Calculated properties

## an O vacancy near the interface of Hf0.5Zr0.5O2/SiO2 on Si(001), 2.2 Å into the amorphous SiO2 from interface 4, the lower (001) face of Si against SiO2, at a site bonded to 2 Si
HSE results
remark: one site in one model; a nearby site is lower; a lower state of another sort isn't counted; this method missed its lab check
effective correlation energy U (negative for negative-U behavior), charge state +1: 0.29 eV

## amorphous oxide with a metal composition of In:Ga:Zn = 10:1:1, O atom (of a hydroxyl; neighbours In at 2.14 Å (which has 6 O), In at 2.25 Å (6 O), In at 2.30 Å (6 O); H at 0.989 Å; 0.99 Å from the defect) at interstitial H (charge +1; as a hydroxyl; nearest metals In at 2.4 Å, In at 2.6 Å, In at 2.7 Å, In at 2.8 Å and In at 3.1 Å)
r2SCAN ΔSCF results
remark: a learned potential made the glass; without the cell's charged background, about 0.2 eV higher per unit of positive charge
core-electron binding energy shift ΔCEBE of O 1s from the O mean in the defect-free film: 1.90 eV

## bare (111)-oriented Rh, band of the antisymmetric N-C stretch of CH3 bonded to N (mixed with the rock of CH3 bonded to N; the lower in wavenumber of 2 such; one mode per cell) at the reacting site before the step NMe2* + H* → HNMe2 (earlier: HNMe2 dissociates at a bond to H), slab model with a cell area of 1.0 nm²
r2SCAN+rVV10 results
avg. bond length (stretching bonds): 1.466 Å
longitudinal interatomic force constant (Cartesian IFC) of the bond: 17.9 eV/Å²
contribution of the assigned motion to the band: 47 %

## arsenic vacancy near the interface between HfO2 and Ga-terminated GaAs(001), interface 1 (HfO2 on the upper cation-terminated (001) face of GaAs), 1.8 Å into GaAs, bonded to 4 Ga
HSE results
remark: one site in one model; the defect moves or rebonds away from this site; not converged with the cell's size; this method missed its lab check; includes rebonding
offset ΔQ of the potential energy minima in the configuration coordinate diagram, -1/-3: 37.4 amu^½ Å

## amorphous Ta2O5 with 4.7 OH per nm², O atom (in C4H13N2OTi; bonded to H and Ti; donating an H bond to O) of the adsorbed product of the step O-Ti(NMe2)3* + H2O → O-Ti(NMe2)2(OH)* + HNMe2 (earlier: Ti(NMe2)4 binds at O-H and loses NMe2 as HNMe2), coverage 0.79 per nm²
PBEsol ΔSCF on r2SCAN+rVV10 geometries results
remark: its lab check passed, but had no case like this; one small patch, and a learned potential made the glass; the surface is metastable, as it has a lower form; the product may have lower forms
O 1s binding energy (referenced to the vacuum level of the adsorbate-free surface, calibrated to one measured line): 535.72 eV
binding energy offset of the oxygen 1s photoemission peak from the substrate's own peak: 0.38 eV

## added chlorine atom in amorphous Ti42C17N41, ensemble average over cells, no zero-point contribution
PBEsol on rescaled r2SCAN geometries results
remark: not checked against measurements; the glass itself settled at a saddle, which makes this unsure; an unconverged hop may be higher; leaves out a cell with no converged saddle; for H in metallic glasses such barriers are mostly above the measured ones; a learned potential made the glass
permeation activation energy (per atom, referenced to gas-phase Cl2): 2.56 eV

## Ag [Fm-3m], interstitial C atom, energetically preferred site, C with 6 neighboring Ag
r²SCAN results
lowest of the three local vibrational mode energies of C (host atoms fixed): 52 meV
C LVM energy (middle of 3 modes, fixed host): 52 meV
vibrational quantum hν of C in a rigid host (stiffest of three modes): 52 meV

## MIM structure with a monoclinic HfO2(010) dielectric and TiN(001) electrodes, N atom (bonded to 1 N at 1.40 Å and 4 Ti at 1.99 to 2.15 Å; 2.4 Å from the defect's centre; 0.4 Å into the electrode from the electrode's outer plane) at interstitial F (2.3 Å into the electrode from the electrode's outer plane) in a stack
PBEsol ΔSCF on r2SCAN geometries results
remark: atoms' shifts narrowly missed their lab check; one small model of the interface; the stack has a lower, rebuilt form; includes a wider rearrangement of the stack; atoms move off their sites
N 1s CEBE (zero at E_F, scale calibrated to one measured line): 398.29 eV
ΔBE of N 1s (reference: mean line inside the electrode, defect absent): 1.03 eV
initial-state component of the N 1s binding-energy shift, referenced to the average peak position inside the electrode in the defect-free structure: 0.71 eV
total minus initial-state N 1s core-level shift, both measured from the mean line inside the electrode in the defect-free model: 0.32 eV

## wurtzite AlN [P63mc], Ga on Al's site next to a vacancy of N, net spin 0 μB at charge +3 and 1 μB at charge +2
HSE results
remark: such values missed their lab check
E_rel (q = +3, from the q = +2 geometry): 1.07 eV
electron–phonon coupling strength (Huang–Rhys factor) in charge state +3, from the geometry of charge state +2: 32
ħω_eff, charge state q = +3, along the +3/+2 configuration coordinate: 29 meV
E_rel (q = +2, from the q = +3 geometry): 1.19 eV
electron–phonon coupling strength (Huang–Rhys factor) in charge state +2, from the geometry of charge state +3: 33
ħω_eff, charge state q = +2, along the +3/+2 configuration coordinate: 32 meV

## Si3H8(ads) → SiH3SiHSiH3(ads) + H(ads) on Si-terminated CoSi2(111), CO-precovered at 3.6 nm⁻², periodic surface cell of 1.12 square nanometres
harmonic transition-state theory on rev-vdW-DF2 results
remark: this method missed its lab check on clean surfaces' barriers
log₁₀ of the forward rate constant k_f (s⁻¹) at 200 °C: 7.4
log₁₀ of the forward rate constant k_f (s⁻¹) at 300 °C: 8.2
log₁₀ of the forward rate constant k_f (s⁻¹) at 400 °C: 8.8

## ZnO, Pt dopant on a Zn site, -1 charge state with 1 unpaired electron, Pt relaxed away from the lattice site, without free-carrier scattering, 1e20 defects per cm³, orientationally averaged
r2SCAN + T-matrix and Boltzmann transport results
remark: this method missed its lab check on dopants that give free carriers; the defect's scattering is probably a little low; leaves out scattering by the defect's spin or reorientation
lattice thermal conductivity (T = 300 K, boundary mean free path Λ_b = 20 nm): 8.16 W m-1 K-1
lattice thermal conductivity (T = 300 K, boundary mean free path Λ_b = 100 nm): 12.7 W m-1 K-1
lattice thermal conductivity (T = 300 K, boundary mean free path Λ_b = 1000 nm): 16.1 W m-1 K-1

## HfO2 [Pca21], F on O's site next to Mg on Hf's site, charge 0, spin 1/2, on the O site with 3 Hf at a mean 2.10 Å, about C1 symmetry, nucleus: O with 2 Hf at 2.00 to 2.09 Å and 1 Mg at 2.16 Å, 2.62 Å from the atom with the most spin
r2SCAN on HSE06 geometries results
remark: this charge is never the stable one; the electron may be partly the host's own; in a test radical the isotropic part was over 25% off the all-electron value
¹⁷O isotropic hyperfine coupling constant: -14.4 MHz
¹⁷O dipolar hyperfine coupling T (A∥ = a_iso + 2T): -13.0 MHz